DFT results

Calculations on orthorhombic ordered In$_{0.2}$Ga$_{0.6}$Al$_{0.2}$N (Imm2, no. 44) with DFT (PBEsol) yield a K$_0$ of 178 GPa.

With DFT-LDA, we obtain for hexagonal K1 Na1 Rb1 Sb1 (P6$_3$mc, no. 186) a K$_0$ of 17 GPa.

Calculations on hexagonal Zn1 Zr5 (P$\bar{6}$2m, no. 189) with DFT (PBEsol) yield a K$_0$ of 98 GPa.

Calculations on monoclinic Hf1 Hg3 N6 Ti2 (C2/m, no. 12) with PET-OMat-S (machine-learned potential) yield a K$_0$ of 152 GPa.

With DFT (r2SCAN), we obtain for tetragonal Br1 Cs1 K2 O1 (P4/mmm, no. 123) a K$_0$ of 20 GPa.

Calculations on Rb2PdClF2Br (Amm2) with PET-MAD-S 1.6+D3(BJ) (machine-learned potential) yield a K$_0$ of 23 GPa.

Calculations on tetragonal Al4 Ta2 Ti1 (I4/mmm, no. 139) with hybrid DFT (HSE06) yield a K$_0$ of 141 GPa.

Calculations on cubic In1 Ni1 Sb1 (F$\bar{4}$3m, no. 216) with DFT-LDA yield a K$_0$ of 105 GPa.

Calculations on tetragonal ordered HgSe$_{0.25}$Te$_{0.75}$ (P$\bar{4}$m2, no. 115) with PET-MAD-S 1.6 (machine-learned potential) yield a K$_0$ of 40 GPa.

Calculations on monoclinic ordered Rh$_2$Al$_{0.5}$Ga$_{0.5}$Si$_2$ (C2/m, no. 12) with PET-MAD-S 1.6 (machine-learned potential) yield a K$_0$ of 170 GPa.

Calculations on cubic Bi1 Dy4 Ni4 Sb3 (P$\bar{4}$3m, no. 215) with PET-OMat-S (machine-learned potential) yield a K$_0$ of 90 GPa.

Calculations on cubic Ba1 F6 Pd1 (Fm$\bar{3}$m, no. 225) with DFT (PBEsol) yield a K$_0$ of 45 GPa.

Calculations on AuRhCuZn (F-43m) with DFT (PBEsol) yield a K$_0$ of 188 GPa.

Calculations on monoclinic ordered Hg$_{0.75}$Mg$_{0.25}$S$_{0.25}$Se$_{0.75}$ (Pm, no. 6) with PET-OMat-S (machine-learned potential) yield a K$_0$ of 44 GPa.

Calculations on orthorhombic Al1 As1 Cd2 N4 (Pmn2$_1$, no. 31) with PET-OMat-S (machine-learned potential) yield a K$_0$ of 137 GPa.

Calculations on cubic Al1 Cu1 Ni1 Zr1 (F$\bar{4}$3m, no. 216) with hybrid DFT (HSE06) yield a K$_0$ of 148 GPa.

Calculations on hexagonal Ga1 Hf2 O1 (P6$_3$/mmc, no. 194) with DFT (PBEsol) yield a K$_0$ of 163 GPa.

Calculations on cubic Mo1 Ta2 Ti1 (Fm$\bar{3}$m, no. 225) with BEEF-vdW yield a K$_0$ of 187 GPa.

With PET-OMat-S (machine-learned potential), we obtain for BeCN2 (I-4m2) a K$_0$ of 118 GPa.

Calculations on orthorhombic Cu2 Ni1 Pt1 (Pmmm, no. 47) with DFT (r2SCAN) yield a K$_0$ of 201 GPa.

Calculations on trigonal Cd4 Hg1 Te6 Zn1 (P3m1, no. 156) with Stillinger-Weber (force field) yield a K$_0$ of 45 GPa.

Calculations on tetragonal Al2 As1 B1 P2 (I$\bar{4}$m2, no. 119) with PET-OMat-S (machine-learned potential) yield a K$_0$ of 93 GPa.

With PET-MAD-S 1.6+D3(BJ) (machine-learned potential), we obtain for hexagonal Fr1 S2 Y1 (P6$_3$/mmc, no. 194) a K$_0$ of 43 GPa.

Calculations on hexagonal Fe3 Pb1 Sn2 (P6/mmm, no. 191) with MACE-MPA-0 (machine-learned potential) (remark: not the ground state) yield a K$_0$ of 102 GPa.